r2SCAN+rVV10 gives the band of the rock of CH3 bonded to C (mixed with the rock of CH3 bonded to N; the 2nd highest in wavenumber of 4 such; 4 modes per cell) at the reacting site after the step O-H* + Hf(NEtMe)4 → O-Hf(NEtMe)3* + HNEtMe on amorphous SiO2 with 4.1 OH per nm² (1.5 nm² cell) (remark: such values missed their lab check in r2SCAN+rVV10; one small patch, and a learned potential made the glass; the product may have lower forms) a harmonic wavenumber (intensity-weighted mean) of 1082 cm-1 and a harmonic wavenumber with D in place of H of 882 cm-1.
r2SCAN+rVV10 gives a loss peak (mostly the Ge-H stretch of GeH bonded to Ge and two Si) in the infrared difference spectrum (after less before, reacting groups only, field normal to the surface, 20 cm-1 line width) of the step H* + H* → H2(g) (at the two atoms of one dimer (Ge-H and Ge-H)) on otherwise unpassivated Si(001)-2×1 surface (in-plane cell area of 2.4 nm²) (remark: the product may have lower forms) a harmonic wavenumber of 2082 cm-1.